Formula & Symmetry & Method & Result & lab value \\
\hline
ilmenite-type LiNbO3 & R-3 & PET-OMat-S (machine-learned potential) & shear modulus (VRH average) 31.26 GPa; VRH Young's modulus 82.90 GPa; elastic tensor component C11 194.0 GPa; elastic tensor component C12 92.92 GPa; elastic tensor component C13 22.38 GPa; elastic tensor component C33 109.5 GPa & LiNbO3 (R3c): Young's modulus = 170 GPa; LiNbO3 (trigonal, R3c): shear modulus = 66.2 GPa (single crystal, 293 K, Hill average of single-crystal constants, adiabatic, resonance) \\
ordered InSb0.75As0.25 & P-43m, cubic & PET-OMat-S (machine-learned potential) & shear modulus (VRH average) 18.58 GPa; VRH Young's modulus 47.74 GPa; elastic tensor component C11 52.42 GPa; elastic tensor component C12 29.16 GPa; elastic tensor component C44 25.44 GPa; νH 0.284 & - \\
La4AgHgCu2Sb8 & I-42m, tetragonal & PET-MAD-S 1.6 (machine-learned potential) & shear modulus (VRH average) 24.80 GPa; VRH Young's modulus 65.50 GPa; highest phonon frequency at q = 0 for the cell used in the calculation 163.3 cm⁻¹; formation energy referenced to the P-4m2 phases of La2AgCuSb4 and La2HgCuSb4 -4.512 meV per atom & - \\
ordered Hf0.75Ti0.25N & Pm-3m, cubic & SevenNet-l3i5 (machine-learned potential) & shear modulus (VRH average) 125.0 GPa; VRH Young's modulus 325.2 GPa; formation energy referenced to the Fm-3m phases of TiN and HfN 17.13 meV per atom; νH 0.301; polycrystalline longitudinal sound velocity 6.099 km s⁻¹; isotropic aggregate VS 3.255 km s⁻¹ & - \\
Cs6OBr3Cl & R-3c, rhombohedral & SevenNet-0 (machine-learned potential) & shear modulus (VRH average) 5.05 GPa; VRH Young's modulus 13.14 GPa; elastic tensor component C11 17.89 GPa; elastic tensor component C12 7.92 GPa; elastic tensor component C13 6.81 GPa; elastic tensor component C33 19.36 GPa & - \\
MgCdZn2S4 & R3m & MACE-MPA-0 (machine-learned potential) & shear modulus (VRH average) 22.68 GPa; VRH Young's modulus 60.36 GPa; elastic tensor component C11 91.24 GPa; elastic tensor component C12 46.32 GPa; elastic tensor component C13 37.16 GPa; elastic tensor component C33 112.5 GPa & - \\
CaMgO4 & P2_1/c, monoclinic & MACE-MPA-0+D3(BJ) (machine-learned potential) & shear modulus (VRH average) 40.91 GPa; VRH Young's modulus 109.7 GPa & - \\
InGaS3 & R3c, rhombohedral & PET-OMat-S (machine-learned potential) & shear modulus (VRH average) 17.75 GPa; VRH Young's modulus 48.94 GPa; highest phonon frequency at q = 0 for the cell used in the calculation 337.4 cm⁻¹; formation energy referenced to the R-3c phases of In2S3 and Ga2S3 14.46 meV per atom; νH 0.379; polycrystalline longitudinal sound velocity 4.503 km s⁻¹ & - \\
Al2AsSb & R3m & PET-OMat-S (machine-learned potential) & shear modulus (VRH average) 32.46 GPa; VRH Young's modulus 81.82 GPa; elastic tensor component C11 104.7 GPa; elastic tensor component C12 34.60 GPa; elastic tensor component C13 29.56 GPa; elastic tensor component C33 115.1 GPa & - \\
Ba6GaBiO2 & P4/mmm & SevenNet-l3i5 (machine-learned potential) & shear modulus (VRH average) 12.54 GPa; VRH Young's modulus 32.94 GPa; elastic tensor component C11 47.05 GPa; elastic tensor component C12 21.14 GPa; elastic tensor component C13 20.78 GPa; elastic tensor component C33 45.34 GPa & - \\
CdPb3Se4 & Pm-3m, cubic & optB88-vdW & shear modulus (VRH average) 25.32 GPa; VRH Young's modulus 64.41 GPa; νH 0.272; polycrystalline longitudinal sound velocity 3.301 km s⁻¹; isotropic aggregate VS 1.849 km s⁻¹; Debye temperature (elastic) 198.5 K & - \\
ordered Cd0.8Hg0.2Te & Imm2, orthorhombic & PET-OMat-S (machine-learned potential) & shear modulus (VRH average) 12.83 GPa; VRH Young's modulus 34.17 GPa; νH 0.331; polycrystalline longitudinal sound velocity 2.945 km s⁻¹; isotropic aggregate VS 1.480 km s⁻¹; Debye temperature (elastic) 148.9 K & - \\
ordered Al0.25In0.75N & P-43m, cubic & DFT (PBE) & shear modulus (VRH average) 64.59 GPa; VRH Young's modulus 167.6 GPa; highest phonon frequency at q = 0 for the cell used in the calculation 614.7 cm⁻¹; formation energy referenced to the F-43m phases of InN and AlN 39.23 meV per atom; νH 0.297; Vickers hardness (empirical model) 9.753 GPa & - \\
HfZr3Nb2N6 & P-6m2, hexagonal & MACE-MPA-0 (machine-learned potential) & shear modulus (VRH average) 160.8 GPa; VRH Young's modulus 408.2 GPa; elastic tensor component C11 521.7 GPa; elastic tensor component C12 167.1 GPa; elastic tensor component C13 184.6 GPa; elastic tensor component C33 544.3 GPa & - \\
CoPtNi & P3m1 & PET-OMat-S (machine-learned potential) & shear modulus (VRH average) 97.23 GPa; VRH Young's modulus 252.4 GPa; elastic tensor component C11 376.8 GPa; elastic tensor component C12 149.5 GPa; elastic tensor component C13 115.8 GPa; elastic tensor component C33 360.5 GPa & - \\
SrCdZnAs2 & P3m1, trigonal & DFT (PBEsol) & shear modulus (VRH average) 25.54 GPa; VRH Young's modulus 66.59 GPa; elastic tensor component C11 106.0 GPa; elastic tensor component C12 36.68 GPa; elastic tensor component C13 33.55 GPa; elastic tensor component C33 90.71 GPa & - \\
Zr4TaC5 & I4/mmm, tetragonal & SevenNet-l3i5 (machine-learned potential) & shear modulus (VRH average) 155.0 GPa; VRH Young's modulus 382.2 GPa; elastic tensor component C11 438.2 GPa; elastic tensor component C12 173.0 GPa; elastic tensor component C13 103.9 GPa; elastic tensor component C33 508.3 GPa & - \\
half-Heusler YNiSb & - & r2SCAN+rVV10 & shear modulus (VRH average) 63.37 GPa; VRH Young's modulus 157.3 GPa; elastic tensor component C11 212.1 GPa; elastic tensor component C12 45.92 GPa; elastic tensor component C44 52.80 GPa; νH 0.241 & - \\
ordered Zn0.25Cd0.75S & P-43m, cubic & PET-OMat-S (machine-learned potential) & shear modulus (VRH average) 21.39 GPa; VRH Young's modulus 57.00 GPa; formation energy referenced to the F-43m phases of CdS and ZnS 11.04 meV per atom; νH 0.333; polycrystalline longitudinal sound velocity 4.358 km s⁻¹; isotropic aggregate VS 2.182 km s⁻¹ & - \\
In3P2As & Cm & PET-OMat-S (machine-learned potential) & shear modulus (VRH average) 28.84 GPa; VRH Young's modulus 73.33 GPa; νH 0.271; Vickers hardness (empirical model) 4.355 GPa & - \\
SnSi3 & C2/m & DFT (PBEsol) & shear modulus (VRH average) 47.58 GPa; VRH Young's modulus 118.2 GPa; νH 0.242; Vickers hardness (empirical model) 7.185 GPa; polycrystalline longitudinal sound velocity 6.189 km s⁻¹; isotropic aggregate VS 3.610 km s⁻¹ & - \\
Cr2Mo2FeCoB4 & P2/m, monoclinic & SevenNet-l3i5 (machine-learned potential) & shear modulus (VRH average) 118.9 GPa; VRH Young's modulus 312.2 GPa; highest phonon frequency at q = 0 for the cell used in the calculation 697.4 cm⁻¹; formation energy referenced to the P4/m phases of Mo4FeCoB4 and Cr4FeCoB4 28.29 meV per atom; νH 0.313; polycrystalline longitudinal sound velocity 7.482 km s⁻¹ & - \\
Sr3CaPd4In2 & P1 & SevenNet-0 (machine-learned potential) & shear modulus (VRH average) 13.13 GPa; VRH Young's modulus 36.10 GPa; highest phonon frequency at q = 0 for the cell used in the calculation 150.7 cm⁻¹; formation energy referenced to the C2/c phases of Sr2Pd2In and Ca2Pd2In 5.262 meV per atom; νH 0.375; polycrystalline longitudinal sound velocity 3.252 km s⁻¹ & - \\
InAlSe3 & R3c, rhombohedral & PET-OMat-S+D3(BJ) (machine-learned potential) & shear modulus (VRH average) 27.61 GPa; VRH Young's modulus 73.14 GPa; elastic tensor component C11 116.8 GPa; elastic tensor component C12 58.20 GPa; elastic tensor component C13 43.08 GPa; elastic tensor component C33 106.2 GPa & - \\